Crystal	Space group	System	Theory	Remark	Result
monoclinic HfO₂	-	Ca on the Hf site paired with Al on the Hf site (Ca_Hf–Al_Hf)	hybrid DFT (HSE06)	the host may rearrange around Al_Hf–Ca_Hf(-1); the host may rearrange around Ca_Hf(0)	pair binding energy (Al_Hf (q = -1) + Ca_Hf (q = 0) ⇌ (Al_Hf–Ca_Hf) (q = -1), isolated defects minus complex) 1.34 eV
α-quartz SiO2	P3221	Al on Si's site next to B on Si's site	DFT (r2SCAN)	the host may rearrange around Al_Si–B_Si(0)	pair binding energy (Al_Si (q = 0) + B_Si (q = 0) ⇌ (Al_Si–B_Si) (q = 0), isolated defects minus complex) 0.66 eV
hexagonal GaN	-	Mg on the Ga site paired with Mg on the Ga site (Mg_Ga–Mg_Ga)	hybrid DFT (HSE06)	-	pair binding energy (Mg_Ga (q = -1) + Mg_Ga (q = 0) ⇌ (Mg_Ga–Mg_Ga) (q = -1), isolated defects minus complex) 0.25 eV; pair binding energy (Mg_Ga (q = -1) + Mg_Ga (q = -1) ⇌ (Mg_Ga–Mg_Ga) (q = -2), isolated defects minus complex) -0.51 eV
θ-Al₂O₃	C2/m, no. 12	Ga on the Al site paired with F on the O site (Ga_Al–F_O)	hybrid DFT (HSE06)	-	pair binding energy (Fermi level at the valence band maximum, isolated defects minus complex) -0.03 eV; pair binding energy (Fermi level in the middle of the gap, isolated defects minus complex) -0.03 eV; pair binding energy (Fermi level at the conduction band minimum, isolated defects minus complex) 1.75 eV; pair binding energy (neutral defects, isolated defects minus complex) 0.88 eV